First-principles data

When a neutral vacant titanium site in Ti2CoSi2 [P4/mbm, No. 127] (30-atom supercell) is calculated with DFT (r2SCAN), the D(E) averaged from about 0.4 eV below to about 0.4 eV above EF is 0.534 states/eV per atom.